Calculated properties

1. low-density non-crystalline InGaZnO4 (mass density 5.24 g/cm³), O atom (bonded to 2 In and 1 Ga; 2.70 Å from the defect) at an O vacancy holding two H (charge 0; as two H on metals; the missing O was bonded to 2 Ga and 2 Zn; nearest metals Ga at 1.8 Å, Zn at 2.1 Å, Ga at 2.7 Å, Zn at 2.7 Å and Zn at 3.6 Å): LAK on r2SCAN geometries (remark: such values missed their lab check; a learned potential made the glass; includes a lasting rearrangement of the glass) oxygen-17 quadrupolar coupling C_Q 4.09 MHz